{"compound": "tetragonal K3PdH3", "space_group": "P4/mmm", "method": "DD-r2SCANH with spin-orbit coupling", "energy by which the lowest direct gap exceeds the band gap with the DD-r2SCANH functional [eV]": 0.50}
{"compound": "monoclinic MgCd2TeO6", "space_group": "P21/c", "method": "DD-r2SCANH with spin-orbit coupling", "energy by which the lowest direct gap exceeds the band gap with the DD-r2SCANH functional [eV]": 0.00}
{"compound": "orthorhombic SnGeF4", "space_group": "C2221", "method": "DD-r2SCANH with spin-orbit coupling", "energy by which the lowest direct gap exceeds the band gap with the DD-r2SCANH functional [eV]": 0.59}
{"compound": "rhombohedral AgTaO3", "space_group": "R-3c", "method": "DD-r2SCANH with spin-orbit coupling", "energy by which the lowest direct gap exceeds the band gap with the DD-r2SCANH functional [eV]": 0.02}
{"compound": "triclinic CaZn(SeCN)4", "space_group": "P1", "method": "DD-r2SCANH with spin-orbit coupling", "energy by which the lowest direct gap exceeds the band gap with the DD-r2SCANH functional [eV]": 0.18}
{"compound": "monoclinic TlOH", "space_group": "P21", "method": "DD-r2SCANH with spin-orbit coupling", "energy by which the lowest direct gap exceeds the band gap with the DD-r2SCANH functional [eV]": 1.07}
{"compound": "Li5SbO5", "space_group": "C2/m", "method": "DD-r2SCANH with spin-orbit coupling", "energy by which the lowest direct gap exceeds the band gap with the DD-r2SCANH functional [eV]": 0.39}
{"compound": "CaAl2Te4", "space_group": "I422", "method": "DD-r2SCANH with spin-orbit coupling", "energy by which the lowest direct gap exceeds the band gap with the DD-r2SCANH functional [eV]": 0.29}
{"compound": "tetragonal Li2CaGeO4", "space_group": "I-42m", "method": "DD-r2SCANH with spin-orbit coupling", "energy by which the lowest direct gap exceeds the band gap with the DD-r2SCANH functional [eV]": 0.02}
{"compound": "tetragonal Li2PbSiO4", "space_group": "I-42m", "method": "DD-r2SCANH with spin-orbit coupling", "energy by which the lowest direct gap exceeds the band gap with the DD-r2SCANH functional [eV]": 0.00}
{"compound": "monoclinic K4GeSi2Te6", "space_group": "C2", "method": "DD-r2SCANH with spin-orbit coupling", "energy by which the lowest direct gap exceeds the band gap with the DD-r2SCANH functional [eV]": 0.11}
{"compound": "chalcopyrite CuAlSe2", "method": "DD-r2SCANH with spin-orbit coupling", "energy by which the lowest direct gap exceeds the band gap with the DD-r2SCANH functional [eV]": 0.00}
{"compound": "rhombohedral Ca3SbAs", "space_group": "R-3", "method": "DD-r2SCANH with spin-orbit coupling", "energy by which the lowest direct gap exceeds the band gap with the DD-r2SCANH functional [eV]": 0.04}
{"compound": "monoclinic ZnMoO4", "space_group": "P2/c", "method": "DD-r2SCANH with spin-orbit coupling", "energy by which the lowest direct gap exceeds the band gap with the DD-r2SCANH functional [eV]": 0.02}
{"compound": "orthorhombic KAuTe", "space_group": "Pmma", "method": "DD-r2SCANH with spin-orbit coupling", "energy by which the lowest direct gap exceeds the band gap with the DD-r2SCANH functional [eV]": 0.03}
{"compound": "BaSrNH", "space_group": "P3m1", "method": "DD-r2SCANH with spin-orbit coupling", "energy by which the lowest direct gap exceeds the band gap with the DD-r2SCANH functional [eV]": 0.16}